First-principles data

Mg2YPd5 [I4/mmm], Zn substituting for Mg, 1 in 8; GGA-PBEsol; N(E) within ~0.4 eV of E_F: 0.335 states/eV per atom
Ge6SSe3Te2 [P3m1]; HSE; computed maximum gap around the Fermi energy: 0.693 eV; computed ε(lowest unoccupied) − ε(highest occupied): 0.693 eV
AlSc7N8 [Pmmm], neutral scandium vacancy (site 4 of 4), 32-atom cell, from the pure elements; MACE-MPA-0 (machine-learned potential); formation energy: 8.03 eV
AlGa6La [P4/mmm], thallium on the aluminum site, 1 in 4; r²SCAN; ΔE_sub: 1.15 eV
WMoRu4Ir2 [Amm2], neutral Ru-on-Ir antisite, 32-atom cell; r²SCAN; mean outward displacement of first-shell atoms from the defect site: -0.006 Å; maximum host-atom displacement: 0.015 Å
potassium azide [R-3m]; HSE; computed E_g: 5.39 eV
Zn3Pt4Mn [Pmmm]; GGA-PBEsol; enthalpy of formation: -0.50 eV/atom
D022 Pd3Ta, silver on the palladium site (site 2 of 2), 1 in 27; r2SCAN+SOC; N(E) within ~0.4 eV of E_F: 0.369 states/eV per atom
ZrMg2O4 [C2/m], (010) surface, 6.6 Å film; optB86b-vdW; computed smallest valence-to-conduction band gap at the same k-point: 3.083 eV
PdNiP [P4/nmm], (100) surface, 14.3 Å film; DFT-LDA; work function φ: 5.37 eV
Ba2GeO2S2 [P21/m]; GGA-PBEsol; volume: 21.7 Å^3/atom
SrMgPdSi2 [I-4m2], (100) surface, 8.5 Å film; r²SCAN; surface energy per unit area: 1.09 J/m2
YPd7 [Fm-3m], neutral H interstitial, 32-atom cell; HSE12s (remark: doubtful); N(E) within ~0.4 eV of E_F: 0.648 states/eV per atom
Ba4Rh2AuZn [P-6m2]; r2SCAN+rVV10; N(E) within ~0.2 eV of E_F: 0.778 states/eV per atom
V4SiSb2 [C2/c], Ga substituting for Si, 1 in 4; r2SCAN+D3(BJ)+SOC (remark: doubtful: it includes the strain energy of another functional's geometry); ΔE_sub: 1.23 eV
wolframite nickel tungstate, antimony on the tungsten site, 25% Sb; AM05 (remark: not the ground state); computed ε(lowest unoccupied) − ε(highest occupied): 0.000 eV
Al2In2PSb3 [Cm]; PET-MAD-S 1.6 (machine-learned potential) (remark: without LO-TO splitting); highest phonon wavenumber at q = 0 (without LO–TO splitting): 378 cm-1
NiTaTi2 [P4/mmm]; SOGGA (remark: doubtful: it relaxed to a cell whose proportions differ from the given one's by over 8%); N(E) within ~0.2 eV of E_F: 0.952 states/eV per atom; ⟨v_F⟩: 3.075 10⁵ m/s
Ga3CuAsPTe2 [I212121]; HSE; mixing energy relative to CuGa3As2Te2 and CuGa3P2Te2 in the P-4m2 structure: 0.745 meV per atom
NiTi3 [P63/mmc]; GGA-PBEsol; crystallographic density D_x: 5.749 g/cm³; mean distance to the closest neighbouring atom: 2.631 Å; cell parameter a: 5.424 Å; c: 4.587 Å; average distance d_avg from Ti to the 12 nearest atoms: 2.751 Å; average distance d_avg from Ni to the 12 nearest atoms: 2.727 Å
Ti3Al [P63/mmc], Re substituting for Ti, 1 in 18; r²SCAN; cell parameter a: 5.756 Å; c: 4.610 Å; average bond length at the dopant site (12 nearest neighbors): 2.830 Å; per-atom volume change ΔV/V_0: -1.207 %
GaInPd2Ti2 [P-6m2], zirconium on the titanium site, 1 in 12; HSE; N(E) within ~0.4 eV of E_F: 0.491 states/eV per atom
niobium oxide dibromide [P-1], two-dimensional structure, 2 layers; r2SCAN+D3(BJ) (remark: doubtful); harmonic average of the effective mass of holes over crystal directions: 5.183 mₑ
AlYCO [P63mc]; B1WC; computed maximum gap around the Fermi energy: 2.267 eV; computed ε(lowest unoccupied) − ε(highest occupied): 2.267 eV
Ga5In3P8 [Fmm2], germanium on the gallium site (site 1 of 4), 1 in 10; BEEF-vdW; ΔE_sub: 1.49 eV
SnAl2Zn3Zr2 [F222]; OFR2; computed E_g: 0.00 eV
SnMgCa [Pnma], cadmium on the magnesium site, 25% Cd; DFT-LDA (remark: doubtful: the cell isn't fully relaxed); N(E) within ~0.4 eV of E_F: 0.207 states/eV per atom
SnPd5Se [P4/mmm], neutral palladium vacancy (12-fold site), 28-atom cell; r²SCAN; mean outward displacement of first-shell atoms from the defect site: -0.044 Å; maximum host-atom displacement: 0.086 Å
Ga9Sr5 [R-3m], yttrium on the strontium site (16-fold site), 1 in 10; r²SCAN; ΔE_sub: -0.31 eV
Cu5Ag4, slab cut parallel to the (001) plane, about 12 Å thick ({531} on the underlying cubic axes), with Rh for the outermost Ag; GGA-PBEsol; work function φ: 4.63 eV
AuSr6N [C2/m], neutral strontium vacancy (9-fold site), 32-atom cell, from the pure elements; rev-vdW-DF2 (remark: doubtful: it includes the strain energy of another functional's geometry); formation energy: 1.38 eV
cobalt(II) selenide, arsenic on the selenium site in a sheet, 1 in 18; SOGGA; computed ε(lowest unoccupied) − ε(highest occupied): 0.000 eV